Simulation summary

Q: What does PET-OMAD-S (machine-learned potential) give for $\mathrm{Zn_{Al}}$ in AuCu$_{2}$AlS$_{4}$ (space group I-42m, no. 121) (1 in 4)?
A: The substitution energy is 1.44 eV.

Q: What does GGA-PBEsol give for $\mathrm{Ru_{Cr}}$ in TaCr$_{2}$ (space group Fd-3m, no. 227) (1 in 16)?
A: The substitution energy is 0.01 eV.

Task: estimate the LDA result for $\mathrm{Ge_{Ga}}$ (site 2 of 2) in Ga$_{3}$Al$_{2}$B$_{3}$P$_{8}$ (space group P222, no. 16) (1 in 6) (remark: doubtful: it includes the strain energy of another functional's geometry).
Answer: substitution energy 1.16 eV

Q: What does SCAN give for $\mathrm{Se_{As}}$ in chalcopyrite-ordered Ga$_{2}$AsSb (1 in 8) (remark: doubtful: it includes the strain energy of another functional's geometry)?
A: The substitution energy is 0.36 eV.

Task: estimate the MACE-MPA-0 (machine-learned potential) result for $\mathrm{Ni_{Co}}$ (next to 9 Co and 3 Rh) in RhCo$_{2}$Ag (space group P3m1, no. 156) (1 in 18).
Answer: substitution energy 0.14 eV

Q: What does r2SCAN+SOC give for $\mathrm{Nb_{Ti}}$ in C15 TiCr$_{2}$ (1 in 8)?
A: The substitution energy is -0.02 eV.

Q: What does GGA-PBEsol give for Pd substituting for Pt in Ir3Pt (space group P4/mmm) (1 in 8)?
A: The substitution energy is 0.08 eV.

Task: estimate the SevenNet-0+D3(BJ) (machine-learned potential) result for Gd substituting for Ba (site 1 of 2) in BaTiO3 (space group C2221) (1 in 6).
Answer: substitution energy -0.25 eV

Q: What does LDA give for Sb substituting for Bi (site 2 of 2) in SrBi2ZrO6 (space group R3) (1 in 8) (remark: doubtful: it includes the strain energy of another functional's geometry)?
A: The substitution energy is 0.42 eV.

Task: estimate the PET-OMat-S (machine-learned potential) result for $\mathrm{Nb_{Cu}}$ in Cu$_{3}$AsS$_{4}$ (space group P-43m, no. 215) (1 in 12).
Answer: substitution energy -1.18 eV

Task: estimate the rev-vdW-DF2 result for $\mathrm{W_{Bi}}$ in PtBiSe (space group P2$_{1}$3, no. 198) (1 in 8) (remark: doubtful: it includes the strain energy of another functional's geometry).
Answer: substitution energy 2.58 eV

Task: estimate the GGA-PBEsol result for $\mathrm{Pd_{Ir}}$ in YIrZn (space group Cmcm, no. 63) (1 in 12).
Answer: substitution energy -0.41 eV

Task: estimate the PET-OMat-S (machine-learned potential) result for $\mathrm{Cd_{Ag}}$ in Ti$_{8}$Co$_{3}$Ag (space group P4/mmm, no. 123) (1 in 4).
Answer: substitution energy 0.03 eV

Task: estimate the TM result for $\mathrm{Sn_{Fe}}$ (site 2 of 2) in angelellite (Fe$_{4}$As$_{2}$O$_{11}$) (space group P-1, no. 2) (1 in 8) (remark: not the ground state; doubtful: it includes the strain energy of another functional's geometry).
Answer: substitution energy -1.42 eV

Task: estimate the BEEF-vdW result for $\mathrm{Ga_{V}}$ in C15 TaV$_{2}$ (1 in 16) (remark: doubtful: it includes the strain energy of another functional's geometry).
Answer: substitution energy -0.69 eV

Task: estimate the HSE06 result for $\mathrm{Zn_{Cd}}$ (site 4 of 6) in Cd$_{6}$HgS$_{4}$Se$_{3}$ (space group R3m, no. 160) (1 in 18) (remark: doubtful: it includes the strain energy of another functional's geometry).
Answer: substitution energy -0.28 eV

Task: estimate the r2SCAN+D3(BJ) result for $\mathrm{As_{O}}$ (site 2 of 2) in NaHgPO$_{4}$ (space group Cmcm, no. 63) (1 in 16).
Answer: substitution energy 5.25 eV

Task: estimate the GGA-PBEsol result for $\mathrm{In_{Hf}}$ in cubic HfV$_{2}$O$_{7}$ (space group Pa-3, no. 205) (1 in 4).
Answer: substitution energy 8.13 eV

Task: estimate the HSE06 result for Hf substituting for Ti (6-fold site) in Ti2Ni (space group Fd-3m) (1 in 16).
Answer: substitution energy 0.22 eV

Task: estimate the optB86b-vdW result for $\mathrm{O_{Se}}$ in alpha-GeSe (space group Pnma, no. 62) (1 in 16) (remark: doubtful: it includes the strain energy of another functional's geometry).
Answer: substitution energy -1.46 eV

Q: What does MS1 give for $\mathrm{O_{N}}$ (site 3 of 3) in In$_{4}$AlN$_{5}$ (space group I-4m2, no. 119) (1 in 25) (remark: doubtful: it includes the strain energy of another functional's geometry)?
A: The substitution energy is -2.56 eV.

Q: What does mBEEF give for $\mathrm{W_{Mo}}$ in TiMoAlN (space group P6$_{3}$mc, no. 186) (1 in 8) (remark: doubtful: it includes the strain energy of another functional's geometry)?
A: The substitution energy is 0.46 eV.

Q: What does GGA-PBEsol give for $\mathrm{Zn_{Al}}$ (site 1 of 2) in Rh$_{5}$InAl$_{4}$ (space group P4/mmm, no. 123) (1 in 16)?
A: The substitution energy is 1.08 eV.

Q: What does optPBE-vdW give for Sn substituting for Mo in cubic perovskite BaMoO3 (space group Pm-3m) (1 in 8) (remark: doubtful: it includes the strain energy of another functional's geometry)?
A: The substitution energy is 2.16 eV.

Task: estimate the r2SCAN+D4 result for $\mathrm{C_{N}}$ (site 2 of 5) in CsSrN$_{9}$ (space group C2/c, no. 15) (1 in 36) (remark: doubtful: it includes the strain energy of another functional's geometry).
Answer: substitution energy 2.58 eV

Q: What does LDA give for Re substituting for Co in PtCoO2 (space group R-3m) (1 in 7) (remark: doubtful: it includes the strain energy of another functional's geometry)?
A: The substitution energy is 2.21 eV.

Q: What does BEEF-vdW give for $\mathrm{Pd_{Pt}}$ in Hf$_{5}$Co$_{2}$Pt (space group Fmmm, no. 69) (1 in 4) (remark: doubtful: it includes the strain energy of another functional's geometry)?
A: The substitution energy is 1.07 eV.

Q: What does vdW-DF2 give for $\mathrm{Pb_{Cu}}$ in Cu$_{2}$InAlS$_{4}$ (space group I-42m, no. 121) (1 in 8)?
A: The substitution energy is 1.28 eV.

Q: What does r2SCAN+rVV10 give for $\mathrm{In_{Hg}}$ in AgHg$_{2}$AlS$_{4}$ (space group I-42m, no. 121) (1 in 8)?
A: The substitution energy is -0.34 eV.

Task: estimate the HSE06 result for Pt substituting for Pd in Cs2PdSb2 (space group C2/c) (1 in 6) (remark: doubtful: it includes the strain energy of another functional's geometry).
Answer: substitution energy 0.11 eV

Task: estimate the r²SCAN result for $\mathrm{Hg_{In}}$ (site 1 of 3) in In$_{6}$GaSb$_{7}$ (space group C2/m, no. 12) (1 in 18).
Answer: substitution energy 0.43 eV

Task: estimate the PET-OMat-S (machine-learned potential) result for $\mathrm{Pt_{Pd}}$ in VPd$_{2}$Ag (space group P4/mmm, no. 123) (1 in 16).
Answer: substitution energy -0.44 eV